DFT results

monoclinic ordered Si₀.₅Ge₀.₅ (Cm, No. 8), antimony dopant on a germanium site (site 2 of 7), 1 out of 21; DFT-PBE; ΔE_sub: 1.0 eV